{"compound": "platinum", "space_group": "R-3m, #166", "method": "DFT (r2SCAN)", "volumetric mass density [g/cm^3]": 21.09, "mean nearest-neighbor separation [Å]": 2.751, "a [Å]": 2.751, "lattice constant c [Å]": 21.09, "Pt-site bond length averaged over the 12 nearest neighbours [Å]": 2.791, "observed": "Pt (Fm-3m): density = 21.45 g/cm³ (pure)"}
{"compound": "beryllium zinc sulfide (BeZnS2)", "space_group": "P-4m2, #115", "method": "DFT (PBEsol)", "incompressibility [GPa]": 88}